Simulation summary

Within PBEsol, the band of the O-H stretch of OH bonded to Ga (one mode per cell) at the reacting site after the step O-Si(SiCl3)Cl2* + H2O → O-Si(SiCl3)Cl(OH)* + HCl (earlier: Si2Cl6 binds at O-H and loses Cl as HCl; SiCl3 = trichlorosilyl) on amorphous InGaZnO4 with 6.9 OH per nm² (1.2 nm² cell) (remark: not checked against measurements; one small patch, and a learned potential made the glass; another conformer than in r2SCAN+rVV10; the product may have lower forms) is found to have an infrared intensity per cell for polarization perpendicular to the surface of 3.8 km/mol.
The band of the Si-O stretch of OH bonded to Si (mixed with the bend of OH bonded to Si; motion of the slab's own bonds; the lower in wavenumber of 2 such; one mode per cell) at the reacting site before the step O-MoOCl3* + H2S → O-MoOCl2(SH)* + HCl (earlier: MoOCl4 binds at O-H and loses Cl as HCl) on Q³ α-cristobalite SiO2(101) surface (4.9 SiOH nm⁻²) (1.6 nm² per periodic cell) was studied in r2SCAN+rVV10 (remark: not checked against measurements; less sure, as it couples to atoms that were held), where its infrared intensity per cell for polarization perpendicular to the surface equals 35 km/mol.
The band of the umbrella of CH3 bonded to N (mixed with the antisymmetric deformation of CH3 bonded to N; one mode per cell) at the reacting site after the step SiMe3(NMe2) → SiMe3* + NMe2* on Ru(0001), with a quarter layer of O in hcp hollows (2×2) (1.0 nm² per periodic cell) was studied in PBEsol (remark: not checked against measurements; the product may have lower forms), where its infrared intensity per cell for polarization perpendicular to the surface equals 0.2 km/mol.
Within PBEsol, the band of the rock of GeH2 bonded to Ge (mixed with the wag of H bonded to Ge and Si; rock of GeH2 bonded to two Ge; one mode per cell) at the reacting site after the step Ge2H6(g) → Ge2H5* + H* (at the two atoms of one dimer (bare Si and bare Ge)) on bare silicon (001) surface with a 2×1 reconstruction (2.4 nm² per periodic cell) (remark: not checked against measurements; the product may have lower forms) is found to have an infrared intensity per cell for polarization perpendicular to the surface of 0.4 km/mol.
The band of the Al-O stretch of OH bonded to Al and Hf (mixed with the bend of OH bonded to Al and Hf; one mode per cell) at the reacting site after the step O-H* + AlMe3 → O-AlMe2* + CH4 on hydroxylated m-HfO2(-111) surface (OH coverage: 2.3 nm⁻² terminal, 2.3 nm⁻² bridging) (1.3 nm² per periodic cell) was studied in rev-vdW-DF2 (remark: not checked against measurements; the product may have lower forms), where its infrared intensity per cell for polarization perpendicular to the surface equals 19 km/mol.
Within PBEsol, the band of the in-plane vibration of H bonded to three Mo (mixed with the up-and-down vibration of H bonded to three Mo; the higher in wavenumber of 2 such; one mode per cell) at the reacting site before the step F* + H* → HF (earlier: HF dissociates at a bond to H) on bare Mo(110) surface (1.1 nm² per periodic cell) (remark: not checked against measurements) is found to have an infrared intensity per cell for polarization perpendicular to the surface of 0.6 km/mol.
Within r2SCAN+rVV10, the band of the antisymmetric Al-O stretch of O bonded to three Al and Hf (mixed with the Al-O stretch of O bonded to three Al and Hf; Hf-O stretch of O bonded to three Al and Hf; the lower in wavenumber of 2 such; one mode per cell) at the reacting site before the step HfCl3* → HfCl2* + Cl* (earlier: HfCl4 dissociates at its bond to Cl) on bare α-Al2O3(0001) (1.4 nm² cell) (remark: not checked against measurements; other bonds also changed, which the equation doesn't show) is found to have an infrared intensity per cell for polarization perpendicular to the surface of 94 km/mol.
Within PBEsol, the band of the antisymmetric C-H stretch of CH2 bonded to two C (one mode per cell) at the reacting site after the step Ru(chd)(CO)3 → Ru(chd)(CO)2* + CO (chd = 1,3-cyclohexadiene) on β-Si3N4(0001) covered with NH2 (6.0 nm⁻²) and NH (6.0 nm⁻²) (1.5 nm² per periodic cell) (remark: not checked against measurements; the product may have lower forms) is found to have an infrared intensity per cell for polarization perpendicular to the surface of 3.8 km/mol.
The band of the O-H stretch of weakly hydrogen-bonded OH bonded to Al (4 modes per cell) at the reacting site before the step O-H* + MoO2Cl2 → O-MoO2Cl* + HCl on OH/H-terminated AlN(10-10) (one OH on each surface Al, one H on each surface N) (0.9 nm² per periodic cell) was studied in rev-vdW-DF2 (remark: not checked against measurements), where its infrared intensity per cell for polarization perpendicular to the surface equals 51 km/mol.
The band of the skeletal bend at CH bonded to two C and Ir (mixed with the skeletal bend at Ir bonded to two C and 9 Ir; bend of CH bonded to two C and Ir; the highest in wavenumber of 4 such; 2 modes per cell) at the reacting site after the step RuCp2 → Ru(C5H5)* + C5H5* on Ir(111) with 0.25 ML of O in fcc hollows, (2×2) (1.0 nm² per periodic cell) was studied in rev-vdW-DF2 (remark: not checked against measurements; the product may have lower forms), where its infrared intensity per cell for polarization perpendicular to the surface equals 0.3 km/mol.
Within PBEsol, the band of the symmetric C-H stretch of CH3 bonded to O (one mode per cell) at the reacting site before the step OMe* → O* + CH3* (earlier: OMe is adsorbed alone) on bare Rh(111) surface (1.0 nm² per periodic cell) (remark: not checked against measurements) is found to have an infrared intensity per cell for polarization perpendicular to the surface of 17 km/mol.
The band of the bend of OH bonded to Hf and Zr (mixed with the Hf-O stretch of O bonded to Hf and Zr; bend of OH bonded to Zr; the 2nd highest in wavenumber of 3 such; one mode per cell) at the reacting site after the step O-HfCl3* + H2O → O-HfCl2(OH)* + HCl (earlier: HfCl4 binds at O-H and loses Cl as HCl) on OH-terminated monoclinic ZrO2(-111) (4.5 bridging OH nm⁻²) (1.3 nm² per periodic cell) was studied in PBEsol (remark: not checked against measurements; the product may have lower forms; rough, from few k-points), where its per-cell infrared absorption intensity summed over x and y in the surface plane equals 66 km/mol.